Calculated properties

Nb3MoRu2 in Cmmm, -1.5% biaxial strain in the (001) plane | LAK | density of states within about 0.2 eV of the Fermi level: 0.636 states/eV per atom
2H-TaSe2 in P6_3/mmc, no. 194, shear strain of +3.38% between the [1-100] and [0001] directions | rev-vdW-DF2 | density of states within about 0.2 eV of the Fermi level: 0.831 states/eV per atom | energy relative to the unstrained cell: 0.591 meV/atom | shear stress: 0.244 GPa
BaIr in R-3m, no. 166 | LAK | density of states within about 0.2 eV of the Fermi level: 1.346 states/eV per atom | mean Fermi velocity: 2.930 10⁵ m/s
CaLi2In in Fm-3m | AM05 | density of states within about 0.2 eV of the Fermi level: 0.663 states/eV per atom | mean Fermi velocity: 4.083 10⁵ m/s